Calculated properties

Q: What does HSE06-D3(BJ) on r2SCAN+rVV10 geometries give for isolated H₂ molecule on an unsupported h-BN monolayer containing a 13-atom pore (three rings around one B) with one H on each of the 9 rim atoms (in its physisorption well)?
A: The calculated HOMO–LUMO gap at the Γ point in a periodic sheet of 92 atoms is 5.64 eV.